formula; symmetry; method; remark; result
HoMoC2; Pnma; r2SCAN meta-GGA; -; "C11 367 GPa; C12 140 GPa; C13 143 GPa; C22 309 GPa; C23 151 GPa; C33 366 GPa"
MgZrPd₄Zn₂; No. 123; r2SCAN meta-GGA; -; "C11 223 GPa; C12 73.1 GPa; C13 120 GPa; C33 198 GPa; C44 53.5 GPa; C66 2.5 GPa"
V5C2; C2/c; r2SCAN meta-GGA; -; "C11 498 GPa; C12 162 GPa; C13 150 GPa; C22 421 GPa; C23 181 GPa; C33 474 GPa"
Sr3Cu2Si2; C2/m; r2SCAN meta-GGA; -; "C11 69.9 GPa; C12 31.1 GPa; C13 31.9 GPa; C22 63.7 GPa; C23 27.2 GPa; C33 77.4 GPa"
TiIr3Al2; P4/mmm; r2SCAN meta-GGA; -; "C11 466 GPa; C12 110 GPa; C13 182 GPa; C33 368 GPa; C44 120 GPa; C66 114 GPa"
LaAg₄Sn; No. 216; r2SCAN meta-GGA; elastically unstable; "C11 77.3 GPa; C12 80.6 GPa; C44 20.8 GPa"
Ca₂ZnZrS₅; No. 36; r2SCAN meta-GGA; -; "C44 23.2 GPa; C55 31.7 GPa; C66 32.3 GPa"
Y₃Mg₂Au₃In; No. 38; r2SCAN meta-GGA; -; "C44 32.6 GPa; C55 49.0 GPa; C66 45.8 GPa"
difluorobenzene (C₆H₄F₂); No. 14; r2SCAN+rVV10; -; C46 -1.1 GPa
titanium dioxide (TiO₂); No. 62; r2SCAN meta-GGA; -; "C11 22.5 GPa; C12 -12.7 GPa; C13 8.7 GPa; C22 132 GPa; C23 64.8 GPa; C33 64.4 GPa"
Hf₇ZrO₁₆; No. 2; r2SCAN meta-GGA; -; "C24 24.2 GPa; C25 -0.9 GPa; C26 22.6 GPa; C34 2.5 GPa; C35 -4.9 GPa; C36 34.8 GPa"
ErMn₂; No. 194; r2SCAN meta-GGA; -; "C11 123 GPa; C12 26.9 GPa; C13 23.2 GPa; C33 126 GPa; C44 39.0 GPa"
YAu₆In; No. 12; r2SCAN meta-GGA; -; C46 -6.4 GPa
NdSBr; No. 14; r2SCAN+rVV10; -; C46 0.3 GPa
Sr₂AlSn₃; No. 8; r2SCAN meta-GGA; -; "C44 30.0 GPa; C55 18.8 GPa; C66 19.5 GPa; C15 -4.2 GPa; C25 3.4 GPa; C35 -0.6 GPa"
Sr₂NiPdAl₄; No. 38; r2SCAN meta-GGA; -; "C44 29.3 GPa; C55 29.8 GPa; C66 62.5 GPa"